Computed values

formula  system  functional  remark  result
gas-phase ligand-exchange reaction Ir(CH2CHCH2)(CO)3 + Zn(C2H5)2 → Ir(C2H5)(CO)3 + Zn(CH2CHCH2)(C2H5)  -  ωB97M-V//ωB97X-D3(BJ)  not checked against measurements; DFT didn't confirm the whole path; the saddle lies below the separated products; part of the path wasn't followed, so the barrier may be higher  transition-state enthalpy at 298 K (relative to the separated reactants, singlet path) 13.2 kJ/mol
gas-phase reaction Hf(CH3O)3Cp + SiH(OSiH3)3 → HfH(CH3O)2Cp + Si(OCH3)(OSiH3)3  second reactant: a molecular model of a hydride; surface modeled: silica  PBE0-D3(BJ)//ωB97X-D3(BJ)  not checked against measurements; DFT didn't confirm the whole path  transition-state enthalpy at 298 K (relative to the separated reactants, singlet path, step 1 of 2) -10.2 kJ/mol
gas-phase ligand exchange Ti(CH3)CpCl2 + Al(CH3)3 → Ti(CH3)2CpCl + Al(CH3)2Cl  -  ωB97M-V//ωB97X-D3(BJ)  not checked against measurements  transition-state enthalpy at 298 K (relative to the separated reactants, singlet path, step 2 of 2) -5.2 kJ/mol
homogeneous gas-phase protolytic reaction between PtF6 and HCl producing PtClF5 and HF  -  PW6B95-D3(BJ)//ωB97X-D3(BJ)  the same calculation in ωB97M-V missed its lab check on activation energies; strong spin-orbit coupling is left out  transition-state enthalpy at 298 K (relative to the separated reactants, triplet path, step 2 of 2) -9.3 kJ/mol